Computed values

α-cristobalite SiO2(101) with 4.9 single silanols per nm², band of the Hf-O stretch of O bonded to Hf and Zn (mixed with the motion of the slab's own bonds; one mode per cell) at the reacting site after the step Hf-O-H* + ZnEt2 → Hf-O-ZnEt* + C2H6 (earlier: HfCl4 binds at O-H and loses Cl as HCl, then H2O replaces the grafted group's Cl with OH, releasing HCl (three times)), 1.6 nm² cell / rev-vdW-DF2 (remark: such values missed their lab check in r2SCAN+rVV10; the product may have lower forms; less sure, as it couples to atoms that were held) / harmonic frequency ω 651 1/cm
polar orthorhombic hafnium(IV) oxide (Pca21), Mg_Hf–Si_Hf pair, charge -3, C1 symmetry, local vibrational mode: the highest of 2, mainly a stretch of O-Si / RPBE at r²SCAN's lattice (remark: its lab check passed, but had no case like this) / harmonic frequency ω 793 1/cm
zinc-blende indium monophosphide, N_P–Si_In pair, charge +1, C3v symmetry, local vibrational mode: the 3rd highest of 6 / RPBE at r²SCAN's lattice (remark: may lie within the host's longitudinal optical band) / harmonic vibrational frequency (64-site supercell, single k-point) 354 1/cm
pristine Ru(0001), band of the Ru-O stretch of O bonded to C and Ru (one mode per cell) at the reacting site after the step CoCp(CO)2 → Co(C5H5)(CO)* + CO*, cell area 1.0 nm² / r²SCAN+rVV10 (remark: such values missed their lab check in r2SCAN+rVV10; the product may have lower forms) / harmonic frequency ω 317 1/cm / ν̃_harm with H replaced by ²H 316 1/cm
amorphous Si3N4 surface carrying 4.3 × 10¹⁴ NH2/cm² and 4.3 × 10¹⁴ NH/cm², band of the Hf-Cl stretch of Cl bonded to Hf (mixed with the Hf-N stretch of NH2 bonded to Hf and Si; one mode per cell) at the reacting site after the step N-H* + HfCl4 → N-HfCl3* + HCl, cell area 1.2 nm² / PBEsol (remark: such values missed their lab check in r2SCAN+rVV10; one small patch, and a learned potential made the glass; the product may have lower forms; less sure, as it couples to atoms that were held) / harmonic frequency ω 369 1/cm
wurtzite gallium mononitride (P63mc), B_Ga–N_i pair, charge +2, Cs symmetry, local vibrational mode: the 11th highest of 11, in a phonon gap / r²SCAN (remark: its lab check passed, but had no case like this) / harmonic frequency ω 400 1/cm / harmonic vibrational frequency with the defect's ¹⁴N replaced by ¹⁵N 397 1/cm / harmonic vibrational frequency with the defect's ¹¹B replaced by ¹⁰B 401 1/cm
amorphous InGaZnO4 with 6.9 OH per nm², band of the Ga-O stretch of OH bonded to Ga (the higher in wavenumber of 2 such; one mode per cell) at the reacting site before the step O-H* + WF6 → O-WF5* + HF, 1.2 nm² cell / rev-vdW-DF2 (remark: such values missed their lab check in r2SCAN+rVV10; one small patch, and a learned potential made the glass) / harmonic frequency ω 641 1/cm
α-quartz germanium(IV) oxide, v_O–H_i pair, charge -1, C2 symmetry, local vibrational mode: the 3rd highest of 4, mostly of atoms other than the defect's H, in a phonon gap / r²SCAN (remark: its lab check passed, but had no case like this; the structure may be metastable in r2SCAN) / harmonic frequency ω 413 1/cm
ZB gallium monoarsenide, Ga_As–N_As pair, charge -2, Cs symmetry, local vibrational mode: the 3rd highest of 3 / HSE06 at r²SCAN's lattice / harmonic vibrational frequency (64-site supercell, single k-point) 426 1/cm
clean (-111) facet of m-ZrO2, band of the C-H stretch of CH3 bonded to N (the higher in wavenumber of 2 such; one mode per cell) at the reacting site after the step SiMe3(NMe2) → SiMe3* + NMe2*, cell area 1.3 nm² / PBEsol (remark: such values missed their lab check in r2SCAN+rVV10; the product may have lower forms) / harmonic frequency ω 2937 1/cm
4H-SiC (P63mc), C on Si's site next to a vacancy of Si, 4H polytype, charge -2, Cs symmetry, local vibrational mode: the 4th highest of 4 found about its light atoms, in a phonon gap / r²SCAN (remark: its lab check passed, but had no case like this; the ground state's spin is unsure; further local modes may be missing) / harmonic frequency ω 643 1/cm
germanium-I, Bi_Ge–C_Ge pair, at the measured lattice, charge 0, C3v symmetry, local vibrational mode: the highest of 2, 2-fold degenerate / HSE06 (remark: the cell may be too small) / harmonic vibrational frequency (64-site supercell, single k-point) 550 1/cm
alpha-aluminum(III) oxide, N_O–v_O pair, charge 0, C1 symmetry, local vibrational mode: the only one / RPBE at r²SCAN's lattice (remark: its lab check passed, but had no case like this) / harmonic frequency ω 926 1/cm
pristine Mo(110), band of the antisymmetric C-H stretch of CH3 bonded to O (2 modes per cell) at the reacting site before the step OMe* → H2C=O* + H* (earlier: OMe is adsorbed alone), cell area 1.1 nm² / PBEsol (remark: such values missed their lab check in r2SCAN+rVV10) / intensity-weighted mean harmonic frequency 3028 1/cm
H–Si(100)(2×1) with one Si–H bond per dimer atom, band of the C-C stretch of CH bonded to two C (mixed with the bend of CH bonded to two C; the highest in wavenumber of 3 such; one mode per cell) at the reacting site after the step Si-H* + CoCp2 → Si-C5H5* + CoH(C5H5), cell area 1.2 nm² / r²SCAN+rVV10 (remark: the product may have lower forms) / harmonic frequency ω 1577 1/cm / ν̃_harm with H replaced by ²H 1518 1/cm
2H-aluminium nitride, Zr_Al–H_i pair, charge 0, Cs symmetry, local vibrational mode: the highest of 3, mainly a stretch of Zr-H / RPBE at r²SCAN's lattice / harmonic frequency ω 1804 1/cm
rhombohedral perovskite lanthanum aluminium oxide, Ca_La–H_i pair, charge 0, C1 symmetry, local vibrational mode: the 3rd highest of 3, a bend or wag of H across its bond to O / r²SCAN / harmonic frequency ω 1036 1/cm
cubic yttrium sesquioxide, Si_Y–v_O pair, charge -1, C1 symmetry, local vibrational mode: the highest of 2, an asymmetric O-Si-O stretch / r²SCAN (remark: its lab check passed, but had no case like this) / harmonic frequency ω 713 1/cm / harmonic frequency with the defect's ²⁸Si replaced by ³⁰Si 705 1/cm
diamond(100)-(2×1), with one H on each dimer atom, band of the C-H stretch of CH bonded to three C (16 modes per cell), cell area 1.0 nm² / r²SCAN+rVV10 / intensity-weighted mean harmonic frequency 3021 1/cm / anharmonicity-corrected wavenumber (Morse model) 2887 1/cm / ν̃_harm with H replaced by ²H 2225 1/cm
zinc-blende aluminium arsenide (F-43m), O_As–O_As pair, charge +2, C2v symmetry, local vibrational mode: the 4th highest of 10 found about its light atoms, shared by the defect's O and O / r²SCAN (remark: further local modes may be missing) / harmonic frequency ω 439 1/cm / harmonic wavenumber ν̃ of the doubly ¹⁸O-labelled defect (both ¹⁶O replaced) 422 1/cm
otherwise H-terminated Si0.5Ge0.5(001)-(2×1), band of the antisymmetric Ge-H stretch of GeH3 bonded to Si (4 modes per cell) at the reacting site after the step Ge2H6(g) → GeH3* + GeH3* (at the two atoms of one dimer (bare Si and bare Si)), cell area 2.5 nm² / PBEsol (remark: the product may have lower forms) / intensity-weighted mean harmonic frequency 2081 1/cm
zinc-blende ZnS(110), with one H2S for each top Zn, a third of them split into SH and H, band of the S-H stretch of hydrogen-bonded SH2 bonded to Zn (the lower in wavenumber of 2 such; one mode per cell), 1.2 nm² cell / PBEsol / harmonic frequency ω 1871 1/cm
beta-Ga2O3 (C2/m), Be on Ga's site next to a vacancy of O, charge -1, at a 6-fold site of Ga and a 3-fold site of O, C1 but nearly Cs symmetry, local vibrational mode: the highest of 2 / r²SCAN (remark: its lab check passed, but had no case like this) / harmonic frequency ω 900 1/cm
wurtzite zinc monoxide (P63mc), Li_Zn–Si_Zn pair, charge +1, Cs symmetry, local vibrational mode: the 3rd highest of 8 found about its light atoms / PBEsol at r²SCAN's lattice (remark: its lab check passed, but had no case like this; further local modes may be missing) / harmonic frequency ω 790 1/cm